free pair of neutral nitrogen and platinum atoms, lowest electronic state found, relative to the separated-atom limit / scalar-relativistic PBE0 (remark: not checked against measurements; lacks spin-orbit coupling, which matters here) / pair interaction energy at an interatomic distance of 0.8 Å 141.0 eV / pair interaction energy at an interatomic distance of 0.9 Å 79.29 eV / pair interaction energy at an interatomic distance of 1 Å 44.00 eV / pair interaction energy at an interatomic distance of 1.1 Å 23.22 eV / pair interaction energy at an interatomic distance of 1.2 Å 10.82 eV / pair interaction energy at an interatomic distance of 1.3 Å 3.525 eV